{"compound": "BaSr2UN4", "space_group": "Fmm2", "method": "DFT (r2SCAN)", "cell volume per atom [Å3/atom]": 18.7}
{"compound": "In2Te2Se", "space_group": "Cc", "method": "r2SCAN+rVV10", "cell volume per atom [Å3/atom]": 33.9}